an O vacancy with added F near the interface of amorphous ZrO2 on amorphous SiO2, 1.2 Å into the amorphous ZrO2 from interface 1 | r2SCAN (remark: one site in one model; shallow levels aren't counted; includes a wider rearrangement of the stack; its depth differs with its charge) | stable charge state across the a-ZrO2 band gap 1 e